Calculated properties

formula; symmetry; case; method; strain perpendicular to the (001) plane [%]
CuGaI4; I-4, #82; +1.5% equibiaxial strain in (001); DFT-PBEsol; -1.290
TiCoCu2; P4mm, #99; +0.5% equibiaxial strain in (001); DFT-PBEsol; -0.415
Ti5CN4; I4/m, #87; +0.8% equibiaxial strain in (001); DFT (r2SCAN); -0.416
Sr2TiRuO6; P4/mmm, #123; -1.5% equibiaxial strain in (001); DFT-PBE; 1.071
Na3NbO8; I-42m, #121; -1% equibiaxial strain in (001); DFT-PBE; 1.210
Cu2CdSnTe4; I-42m; -1.2% biaxial strain in the (001) plane; DFT-PBEsol; 1.464
YSc2N3; I4/mmm, #139; +1.6% equibiaxial strain in (001); DFT (r2SCAN); -0.786
Fe2Si3; P-4c2, #116; +2.25% equibiaxial strain in (001); DFT-PBEsol; -1.556
Cu15Al4; P4/mmm, #123; +1.5% equibiaxial strain in (001); DFT (r2SCAN); -2.083
paraelectric SrBi2Ta2O9; I4/mmm, #139; -1% equibiaxial strain in (001); DFT (r2SCAN); 1.060
LiBGeO4; I-4, #82; -2.4% equibiaxial strain in (001); DFT-PBEsol; 2.506
YPbPS; P4/mmm, #123; -1.5% equibiaxial strain in (001); DFT-PBE; 0.396
Sn3CGe2; I-4m2; +2.25% biaxial strain in the (001) plane; DFT-PBE; -2.096
Mn2GaAl2Ge; P4mm, #99; +1.6% equibiaxial strain in (001); DFT-PBE; -0.856
NaLi2CuO2; I4mm, #107; +1.5% equibiaxial strain in (001); DFT-PBEsol; -1.092
HgZn3S4; P-4m2, #115; -1.2% equibiaxial strain in (001); DFT-PBEsol; 1.505